According to r2SCAN+rVV10 on rescaled r2SCAN geometries, B trapped at a vacancy in Zr in P63/mmc (B next to 6 Zr) (remark: not checked against measurements; a site further from the vacancy may bind it more) has a ZPE-uncorrected E_bind(B_i–vacancy) with attraction taken as positive of -0.04 eV and a vacancy trap binding energy for the boron interstitial (attraction positive, r2SCAN ZPVE included) of -0.04 eV.